Calculated properties

We ran DFT-HSE06 on AlIn3AsSb3 in R3m (remark: doubtful: it includes the strain energy of another functional's geometry) and found that its E_mix (ref. Al4AsSb3 and In4AsSb3, both P-43m) is 6.333 meV atom⁻¹.